formula  system  functional  remark  ⟨d(Ga-O)⟩ to the surface before the kick [Å]  d(Ga-O) within the group, prior to the kick [Å]  mean O-H bond length within the group before the kick [Å]  initial net Bader charge of the group [e]  pre-recoil Bader charge Q_B of the Ga that receives the kick [e]  mean Bader charge on the bonded O neighbors before the kick [e]
a-InGaZnO4 dosed with 12.0 HCl per nm², starting from the bare surface  recoil ejection of Ga(OH2) from the surface, T = 0 K, supercell area 1.16 nm², outward normal recoil of the whole Ga(OH2) species, with its Ga atom 6.90 Å deeper than the topmost atom and 4 Ga–O bonds to the surface  r²SCAN  a learned potential made the glass  1.93  1.95  0.99  2.02  1.98  -1.33